When rhombohedral ScZnAgSe₃ (space group R3m, no. 160) is calculated with r2SCAN, the formation enthalpy is -1.11 eV per atom.

When AgIF4 (space group I4/mcm) is calculated with DD-r2SCANH with spin-orbit coupling, the theoretical electronic band gap is 4.83 eV.

We ran PBEsol on tetragonal Zn₂PtPd (space group P4/mmm, no. 123) and found that its density ρ is 12.99 g/cc and its electronic density of states at the Fermi level N(EF) is 0.20 per eV per atom.

We ran HSE06 on rhombohedral PbSb₂Se₂S₂ (space group R3̄m, no. 166) and found that its theoretical electronic band gap is 0.44 eV.

We ran r2SCAN+rVV10 on SrBiSb (space group P21/m) and found that its density ρ is 7.09 g/cc, its energy above the convex hull of competing phases is 4 meV atom⁻¹, its cohesive energy of the solid is 3.21 eV per atom and its electronic density of states at the Fermi level N(EF) is 0.16 per eV per atom.

We ran r2SCAN+rVV10 on orthorhombic Pt₂PdTa (space group Pmmn, no. 59) and found that its density ρ is 18.41 g/cc, its energy above the convex hull of competing phases is -52 meV atom⁻¹, its cohesive energy of the solid is 6.99 eV per atom and its electronic density of states at the Fermi level N(EF) is 0.40 per eV per atom.

We ran r2SCAN on hexagonal BeLiKF₄ (space group P6₃, no. 173) and found that its high-frequency dielectric constant is 1.80.

We ran r2SCAN on tetragonal Zn₂Ni₂Ca (space group I4/mmm, no. 139) and found that its net magnetization is 0.00 Bohr magnetons per atom.

When hexagonal NbCuS₂ (space group P6₃mc, no. 186) is calculated with r2SCAN, the average volume per atom is 16.4 Å³ per atom.

When orthorhombic CaHSeI (space group Ima2, no. 46) is calculated with r2SCAN+rVV10, the energy above the convex hull of competing phases is 36 meV atom⁻¹.

We ran HSE06 on cubic Rb₂SeCl₆ (space group Fm3̄m, no. 225) and found that its theoretical Eg (direct) is 3.40 eV.

We ran a calculation of effective masses (r2SCAN on HSE06's structure, without spin-orbit coupling) on beta-TeO₃ (remark: or more) and found that its interband spacing to the next-higher band at the electron band edge is 5.00 eV and its smallest vertical gap to the next band up among states near the conduction band edge is 5.00 eV.

When orthorhombic VLiCs₂O₄ (space group Cmc2₁, no. 36) is calculated with r2SCAN+rVV10, the net magnetization is 0.00 Bohr magnetons per atom.

When SrHgS2 (space group R-3m) is calculated with HSE06, the formation enthalpy is -1.28 eV per atom.

When MgAl3Te4I (space group R3m) is calculated with HSE06, the theoretical electronic band gap is 1.79 eV.

We ran r2SCAN+rVV10 on orthorhombic ZnYLiPo₃ (space group Cmc2₁, no. 36) and found that its electron DOS mass is 1.09 mₑ, its lightest principal electron mass is 0.22 mₑ, its electron effective mass in the heaviest direction is 9.55 mₑ, its interband spacing to the next-higher band at the electron band edge is 0.24 eV, its hole density-of-states effective mass is 0.55 mₑ and its mh* along the lightest direction is 0.18 mₑ.

When orthorhombic SnCsF₃ (space group Pnma, no. 62) is calculated with HSE06, the theoretical Eg (direct) is 4.73 eV.

We ran r2SCAN+rVV10 on HgAlS2 (space group C2/m) and found that its density ρ is 5.22 g/cc, its energy above the convex hull of competing phases is 28 meV atom⁻¹ and its cohesive energy of the solid is 3.50 eV per atom.

When trigonal Al₂MgAs₂Se₄ (space group P3̄m1, no. 164) is calculated with HSE06, the theoretical Eg (direct) is 1.17 eV.

We ran r2SCAN+rVV10 on rhombohedral Zn₄TeCl₆ (space group R3, no. 146) and found that its density ρ is 3.43 g/cc, its energy above the convex hull of competing phases is 26 meV atom⁻¹ and its cohesive energy of the solid is 2.79 eV per atom.

When YbNiBC (space group P4/nmm) is calculated with r2SCAN, the max. atomic moment is 0.61 Bohr magnetons, the magnetic polarization J is 0.00 T, the magnitude of the spin polarization at the Fermi level is 0.0 % and the energy by which FM order is favored over the best competing order is -6 meV per magnetic atom.

When tetragonal ThSbN (space group I4/mmm, no. 139) is calculated with r2SCAN+rVV10, the minimum optical phonon frequency at q = 0 is -84 1/cm and the highest Γ-point phonon frequency without LO–TO splitting is 484 1/cm.

When monoclinic BiClF₂ (space group Cm, no. 8) is calculated with vdW-DF-cx, the net magnetization is 0.00 Bohr magnetons per atom.

When CsAu3 (space group R-3) is calculated with r2SCAN, the energy width of the hyperbolic regime is 0.59 eV, the C*ab is 6, the CIELAB lightness is 70, the a* is -1, the b* value is 5 and the smallest principal plasma frequency ħω_p is 1.13 eV.